Calculated properties

Compound & Symmetry & Method & Result \\
\hline
LiTl2YF6 & Fm-3m & DFT-HSE06 & computed VBM–CBM gap 5.65 eV \\
YTiO3Cl & P4/nmm & DFT-r2SCAN & average volume per atom 14.0 Å³ per atom \\
trigonal GeAsH & P3m1 & DFT-PBEsol & density ρ 4.08 g/cm3 \\
orthorhombic Ge$_{2}$ON$_{2}$ & Cmc2$_{1}$ & DFT-r2SCAN & net magnetization 0.00 μ_B/atom \\